Calculated properties

We ran r2SCAN on orthorhombic Ti₂ZrHfO₈ (space group Pmmm) (remark: doubtful: the cell and its end members may not have kept one structure) and found that its energy of mixing from ZrTiO4 and HfTiO4 in the Pmmm structure is 0.487 meV/atom.